With GGA-PBEsol, we obtain for Ga2NbZr3C2 in P3m1, No. 156 a lowest optical phonon at the zone centre (negative if imaginary) of 72.34 cm⁻¹, a resistivity from phonons at 300 K (in the basal plane) of 36.35 μΩ cm, a resistivity from phonons at 300 K (along c) of 57.34 μΩ cm, an electron-phonon coupling constant λ of 0.355 and an electrons' mean free path at 300 K of 6.130 nm.
With r²SCAN+D3(BJ), we obtain for Hf3SSe2Te3 in P3m1, No. 156 (-4.5% biaxial strain in the (0001) plane) a lowest optical phonon at the zone centre (negative if imaginary) of 17.97 cm⁻¹.
Calculations on NaCsAsH in P3m1, No. 156 with GGA-PBEsol yield a lowest optical phonon at the zone centre (negative if imaginary) of 63.05 cm⁻¹.
With HSE06, we obtain for MnCuZn6 in P4/mmm (-2% biaxial strain in the (001) plane) a lowest optical phonon at the zone centre (negative if imaginary) of 91.83 cm⁻¹.
With vdW-DF3-opt1, we obtain for Au2Pt in P-3m1, No. 164 a lowest optical phonon at the zone centre (negative if imaginary) of 53.65 cm⁻¹.
Calculations on Pd2CuIn in P4/mmm with r²SCAN yield a lowest optical phonon at the zone centre (negative if imaginary) of 110.6 cm⁻¹.
Calculations on PbCuRhTi in F-43m, No. 216 with MACE-MPA-0 (machine-learned potential) yield a lowest optical phonon at the zone centre (negative if imaginary) of 106.1 cm⁻¹.
With HSE06, we obtain for BiCuS2 in I-42d, No. 122 a lowest optical phonon at the zone centre (negative if imaginary) of -59.87 cm⁻¹.
Calculations on monoclinic NiP2 in C2/c (+3% biaxial strain in the (010) plane, other dimensions held) with PET-OMat-S (machine-learned potential) yield a lowest optical phonon at the zone centre (negative if imaginary) of 121.9 cm⁻¹.
With GGA-PBEsol, we obtain for Au2RbCsTe2Se4 in C2, No. 5 (+1% uniaxial strain along [100]) a lowest optical phonon at the zone centre (negative if imaginary) of 20.53 cm⁻¹.
With PET-OMat-S (machine-learned potential), we obtain for SnHgAgCuSe2Te2 in C2, No. 5 (+1.6% biaxial strain in the (010) plane, other dimensions held) a lowest optical phonon at the zone centre (negative if imaginary) of 27.30 cm⁻¹.
Calculations on Sr2TeI2 in P-3m1, No. 164 with rVV10 yield a lowest optical phonon at the zone centre (negative if imaginary) of 45.50 cm⁻¹.
Calculations on NiRh5 in P4/mmm, No. 123 (-2% uniaxial strain along [001]) with r²SCAN yield a lowest optical phonon at the zone centre (negative if imaginary) of 103.7 cm⁻¹.
Calculations on InNi4Lu in F-43m, No. 216 with HSE06 yield a lowest optical phonon at the zone centre (negative if imaginary) of 114.3 cm⁻¹.
With r²SCAN, we obtain for WTi2 in I4/mmm, No. 139 (+3% biaxial strain in the (001) plane) a lowest optical phonon at the zone centre (negative if imaginary) of 150.9 cm⁻¹.
Calculations on CuYSe2 in R-3m, No. 166 with MACE-MPA-0 (machine-learned potential) yield a lowest optical phonon at the zone centre (negative if imaginary) of 62.19 cm⁻¹.